[GGA-PBEsol] Nb1 Si1 Zr1 (010) in Pnma, film thickness 3.6 Å: density of states within about 0.2 eV of the Fermi energy = 0.843 states/eV per atom